Q: What does DFT-r2SCAN give for cubic strontium magnesium tungstate (biaxially strained by +1.2% in the (001) plane)?
A: The theoretical density is 6.302 g/cc, the average nearest-neighbour interatomic distance is 2.110 angstrom, the shortest O–X distance (X in the first shell) is 1.914 angstrom, the first-shell O bond distance (max.) is 2.077 angstrom and the out-of-plane strain ε_⊥ for the (001) orientation is -0.753 %.